First-principles data

Compound  Symmetry  Case  Functional  Result
HfNb2Ti3C6  C2/m  -  DFT (LDA)  DOS within ~0.4 eV of E_F 0.280 states/eV per atom
AlCuNiZr  P-6m2  point defect Na_Zr (8-fold site), 1 in 8  DFT-r2SCAN  DOS within ~0.4 eV of E_F 0.519 states/eV per atom
Cu5Pt7  Pmm2  -  MGGAC  DOS within ~0.4 eV of E_F 0.651 states/eV per atom
B2 AlPd  Pm-3m  point defect Mn_Pd, 1 in 16  DFT-HSE06  DOS within ~0.4 eV of E_F 0.293 states/eV per atom
Al8Au4CaSi  P4mm  neutral point defect Vac_Au (site 3 of 4), 28-atom cell  r²SCAN-L  DOS within ~0.4 eV of E_F 0.296 states/eV per atom
IrMgLi2  P-43m  point defect Mn_Mg (next to 4 Ir, 4 Li and 6 Mg), 1 in 8  DFT-r2SCAN  DOS within ~0.4 eV of E_F 0.341 states/eV per atom; spin polarization ratio near the Fermi energy 8.00 %; net μ_spin per cell 4.29 μ_B; largest local spin magnetic moment μ_spin 3.945 μ_B
Sn3Ga8Ca4Ge  I4/mmm  -  DFT-PBEsol  DOS within ~0.4 eV of E_F 0.440 states/eV per atom; mixing energy relative to CaGa2Sn and CaGa2Ge in the P4/mmm structure 2.246 meV per atom
Cu2AgI4  I-4  neutral point defect Cu_Ag, 35-atom cell  GFN1-xTB (tight binding)  DOS within ~0.4 eV of E_F 1.590 states/eV per atom